Sc3Ir (space group Cmcm)
functional: r2SCAN
formation energy: -0.6 eV/atom

ZnIn4Al2SiP8 (space group P2)
functional: DD-RSH-CAM with spin-orbit coupling
calculated excess of the least direct gap over the band gap by DD-RSH-CAM: 0.00 eV